Crystal  Symmetry  Method  Result
Li2MgPd2ZnGa2  P-4m2, No. 115  r²SCAN  interband ε2 at 3 eV 11; interband ε2 at 5 eV 4.7
Sc3InO  Cmcm, No. 63  r²SCAN  interband ε2 at 3 eV 8.1; interband ε2 at 5 eV 6.7
NbS4I  C2/c  r²SCAN+rVV10  interband ε2 at 0.5 eV 9.0; interband ε2 at 0.75 eV 1.6; interband ε2 at 1 eV 0.64; interband ε2 at 1.25 eV 0.93; interband ε2 at 1.5 eV 1.1; interband ε2 at 2 eV 1.5
La3SnO  C2/m  r²SCAN+rVV10  interband ε2 at 3 eV 9.1; interband ε2 at 5 eV 5.7
Li2CdPb  F-43m, No. 216  r²SCAN  interband ε2 at 0.5 eV 37; interband ε2 at 0.75 eV 34; interband ε2 at 1 eV 28; interband ε2 at 1.25 eV 24; interband ε2 at 1.5 eV 19; interband ε2 at 2 eV 19
Sc2MgPd  P4/mmm, No. 123  r²SCAN  interband ε2 at 0.5 eV 92; interband ε2 at 0.75 eV 33; interband ε2 at 1 eV 21; interband ε2 at 1.25 eV 17; interband ε2 at 1.5 eV 16; interband ε2 at 2 eV 12
MgNiIn  Pnma, No. 62  r²SCAN  interband ε2 at 0.5 eV 68; interband ε2 at 0.75 eV 44; interband ε2 at 1 eV 32; interband ε2 at 1.25 eV 25; interband ε2 at 1.5 eV 24; interband ε2 at 2 eV 13
LaCu2Al9  I41/amd, No. 141  r²SCAN  interband ε2 at 3 eV 16; interband ε2 at 5 eV 5.2
AgAu4Zn  C2/m, No. 12  r²SCAN  interband ε2 at 0.5 eV 63; interband ε2 at 0.75 eV 37; interband ε2 at 1 eV 18; interband ε2 at 1.25 eV 8.7; interband ε2 at 1.5 eV 5.2; interband ε2 at 2 eV 2.9
SrPdPtIn  R3m  r²SCAN  interband ε2 at 0.5 eV 71; interband ε2 at 0.75 eV 39; interband ε2 at 1 eV 16; interband ε2 at 1.25 eV 8.7; interband ε2 at 1.5 eV 6.2; interband ε2 at 2 eV 7.3
Na2Sr6Rh  Fm-3m, No. 225  r²SCAN  interband ε2 at 3 eV 3.2; interband ε2 at 5 eV 1.2
Mg4MoRh5  P4/mmm, No. 123  r²SCAN  interband ε2 at 3 eV 12; interband ε2 at 5 eV 6.6
Ca2Rh2As  C2/c, No. 15  r²SCAN  interband ε2 at 3 eV 11; interband ε2 at 5 eV 5.3
ZrIr3Si2  C2/m, No. 12  r²SCAN  interband ε2 at 3 eV 16; interband ε2 at 5 eV 10
SrIr5Zn7  Imm2  r²SCAN  interband ε2 at 3 eV 11; interband ε2 at 5 eV 7.1
Sc3Au2Sn3  P-62m, No. 189  r²SCAN  interband ε2 at 3 eV 15; interband ε2 at 5 eV 7.5